DFT results

When rutile magnesium fluoride (started as Pnnm) is calculated with PET-MAD-S 1.6+D3(BJ) (machine-learned potential), the energy relative to the rutile phase is 0.00 meV/atom.